DFT results

Crystal & Symmetry & System & Functional & Remark & Result \\
\hline
Cu2AuNi3 & P6/mmm & - & EV93 & - & near-Fermi-level density of states (DOS, window half-width ≈ 0.2 eV) 0.969 states/eV per atom; spin polarization near E_F -56.91 %; maximum spin magnetic moment on a single atom 0.392 Bohr magnetons \\
Ga2TeS & P4/mmm & - & DFT (LDA) & - & near-Fermi-level density of states (DOS, window half-width ≈ 0.2 eV) 0.355 states/eV per atom; Fermi-surface average of v_F 8.851 10⁵ m/s \\
Cr2Hf3C2N3 & I4mm & - & revTPSS & - & near-Fermi-level density of states (DOS, window half-width ≈ 0.2 eV) 0.298 states/eV per atom; spin polarization near E_F 37.15 %; maximum spin magnetic moment on a single atom 2.819 Bohr magnetons \\
GaMo2C & C2/m & - & v2-sregTM & - & near-Fermi-level density of states (DOS, window half-width ≈ 0.2 eV) 0.580 states/eV per atom \\
Al2U & Fd-3m & under uniaxial strain of +1% in the [001] direction & DFT-PBEsol & - & near-Fermi-level density of states (DOS, window half-width ≈ 0.2 eV) 1.790 states/eV per atom; spin polarization near E_F 35.04 %; maximum spin magnetic moment on a single atom 1.946 Bohr magnetons; ΔE vs. the undeformed cell 1.159 meV per atom; uniaxial tensile stress (negative in compression) 1.957 GPa \\
FeTlSe2 & C2/m & under uniaxial strain of -2% in the [010] direction & DFT-HSE06 & not the ground state; doubtful: this method may have relaxed the cell to another structure than the given one & near-Fermi-level density of states (DOS, window half-width ≈ 0.2 eV) 0.170 states/eV per atom \\
Zr3C2N & Immm & at the lattice parameters of Ti3C2N & DFT-PBEsol & - & near-Fermi-level density of states (DOS, window half-width ≈ 0.2 eV) 0.195 states/eV per atom \\
GeSiC & P-3m1 & ε_biax = -3.6% in the (0001) plane, all other strains zero & DFT (LDA) & - & near-Fermi-level density of states (DOS, window half-width ≈ 0.2 eV) 0.168 states/eV per atom \\
BiSnAu2In & C2/m & - & r2SCAN+SOC & - & near-Fermi-level density of states (DOS, window half-width ≈ 0.2 eV) 0.390 states/eV per atom \\
ZnAuSr2 & P21/m & at the lattice parameters of Sr2RhZn & DFT-r2SCAN & - & near-Fermi-level density of states (DOS, window half-width ≈ 0.2 eV) 0.628 states/eV per atom \\
FeMg6Ge2 & P-62m & - & SCAN & doubtful: the run may have ended in a false, metastable or unconverged electronic or spin state & near-Fermi-level density of states (DOS, window half-width ≈ 0.2 eV) 0.425 states/eV per atom; spin polarization near E_F -19.31 %; maximum spin magnetic moment on a single atom 2.608 Bohr magnetons \\
Zr6C3N & C2 & - & DFT-r2SCAN & - & near-Fermi-level density of states (DOS, window half-width ≈ 0.2 eV) 0.438 states/eV per atom \\
Mo3Cd & Pm-3n & - & DFT-PBEsol & - & near-Fermi-level density of states (DOS, window half-width ≈ 0.2 eV) 0.601 states/eV per atom; Voigt–Reuss–Hill shear modulus 76.33 GPa; isotropic Young's modulus in the Voigt–Reuss–Hill (VRH) scheme 206.1 GPa; second-order elastic constant C11 381.8 GPa; second-order elastic constant C12 153.2 GPa; second-order elastic constant C44 57.95 GPa \\
TiIrCo4 & F-43m & +2.4% uniaxial strain along [001] & DFT-PBEsol & - & near-Fermi-level density of states (DOS, window half-width ≈ 0.2 eV) 1.230 states/eV per atom; spin polarization near E_F -59.97 %; maximum spin magnetic moment on a single atom 1.472 Bohr magnetons; ΔE vs. the undeformed cell 4.821 meV per atom; uniaxial tensile stress (negative in compression) 5.816 GPa \\
D019 WIr3 & P63/mmc & - & DFT-HSE06 & doubtful & near-Fermi-level density of states (DOS, window half-width ≈ 0.2 eV) 0.361 states/eV per atom \\
CrZrTaC3 & Imm2 & - & DFT-r2SCAN & - & near-Fermi-level density of states (DOS, window half-width ≈ 0.2 eV) 0.260 states/eV per atom; spin polarization near E_F 40.15 %; maximum spin magnetic moment on a single atom 2.607 Bohr magnetons \\
Pt3Ti2 & Cmcm & at the lattice parameters of Ti2Ni3 & vdW-DF & - & near-Fermi-level density of states (DOS, window half-width ≈ 0.2 eV) 0.726 states/eV per atom \\
Rh4Cr & I4/m & - & WC & - & near-Fermi-level density of states (DOS, window half-width ≈ 0.2 eV) 1.118 states/eV per atom; spin polarization near E_F 16.87 %; maximum spin magnetic moment on a single atom 1.842 Bohr magnetons \\
SiMnSe4 & C2/m & - & rVV10 & - & near-Fermi-level density of states (DOS, window half-width ≈ 0.2 eV) 0.241 states/eV per atom; spin polarization near E_F -9.52 %; maximum spin magnetic moment on a single atom 2.846 Bohr magnetons \\
AgTa & P4/mmm & - & SCAN & - & near-Fermi-level density of states (DOS, window half-width ≈ 0.2 eV) 0.797 states/eV per atom; Fermi-surface average of v_F 5.839 10⁵ m/s \\
SnZr4C2Se & P-6m2 & -2.25% (0001) biaxial strain & DFT-HSE06 & - & near-Fermi-level density of states (DOS, window half-width ≈ 0.2 eV) 0.286 states/eV per atom; ΔE vs. the undeformed cell 16.14 meV per atom; direction-averaged in-plane stress σ_ip (positive for tension) -6.714 GPa \\
CoAg3Al3 & R3m & - & DFT-PBEsol & - & near-Fermi-level density of states (DOS, window half-width ≈ 0.2 eV) 0.502 states/eV per atom; maximum spin magnetic moment on a single atom 0.904 Bohr magnetons \\
W2TaS4Se2 & Cm & - & DFT (LDA) & - & near-Fermi-level density of states (DOS, window half-width ≈ 0.2 eV) 0.352 states/eV per atom \\
Fe4UC4 & I4/m & - & DFT-HSE06 & - & near-Fermi-level density of states (DOS, window half-width ≈ 0.2 eV) 0.361 states/eV per atom; spin polarization near E_F -11.41 %; maximum spin magnetic moment on a single atom 1.633 Bohr magnetons \\
CrV4 & R-3m & under uniaxial strain of -3% in the [0001] direction & DFT-PBEsol & - & near-Fermi-level density of states (DOS, window half-width ≈ 0.2 eV) 1.461 states/eV per atom; ΔE vs. the undeformed cell 4.238 meV per atom; uniaxial tensile stress (negative in compression) -2.867 GPa \\
TaCr5 & Cmmm & on the lattice of VCr5 & DFT-HSE06 & - & near-Fermi-level density of states (DOS, window half-width ≈ 0.2 eV) 0.415 states/eV per atom \\
Ti4VIn3 & I4/mmm & +3% uniaxial strain along [100], other dimensions held & DFT-PBEsol & - & near-Fermi-level density of states (DOS, window half-width ≈ 0.2 eV) 0.645 states/eV per atom; ΔE vs. the undeformed cell 9.590 meV per atom; uniaxial tensile stress (negative in compression) 5.682 GPa \\
Ga5CoU & P4/mmm & ε_biax = +1.5% in the (001) plane, all other strains zero & r2SCAN+rVV10+SOC & - & near-Fermi-level density of states (DOS, window half-width ≈ 0.2 eV) 0.682 states/eV per atom; ΔE vs. the undeformed cell 6.425 meV per atom; direction-averaged in-plane stress σ_ip (positive for tension) 3.908 GPa \\
Ta3WB3 & R3m & +1.5% uniaxial strain along [0001] & DFT-PBEsol & - & near-Fermi-level density of states (DOS, window half-width ≈ 0.2 eV) 0.428 states/eV per atom; ΔE vs. the undeformed cell 2.415 meV per atom; uniaxial tensile stress (negative in compression) 4.199 GPa \\
YbCuIn5 & P4/mmm & - & SCAN+rVV10 & doubtful & near-Fermi-level density of states (DOS, window half-width ≈ 0.2 eV) 0.344 states/eV per atom \\
Ta2MoSe2Te4 & P3m1 & - & rev-vdW-DF2 & - & near-Fermi-level density of states (DOS, window half-width ≈ 0.2 eV) 0.827 states/eV per atom \\
Zn2Ag3CuSr4 & Cm & +2% (001) biaxial strain & DFT-PBEsol & - & near-Fermi-level density of states (DOS, window half-width ≈ 0.2 eV) 0.513 states/eV per atom; ΔE vs. the undeformed cell 4.321 meV per atom; direction-averaged in-plane stress σ_ip (positive for tension) 1.318 GPa \\